Calculated properties

- Sc₂FeS₄ (space group I4₁/amd), aluminum-for-iron substitution, 1 in 4: HSE total magnetic moment per cell 11.92 μB, largest on-site spin moment 3.492 μB